First-principles data

We ran PET-OMAD-S (machine-learned potential) on TiMoGe₄ in Pmn2₁, no. 31 and found that its formation energy referenced to the Pnma phases of TiGe₂ and MoGe₂ is 22.29 meV per atom.

When YSc₃Rh₄Te₄ in P4̄3m, no. 215 is calculated with MACE-MPA-0+D3(BJ) (machine-learned potential), the average volume per atom is 20.7 A^3/atom.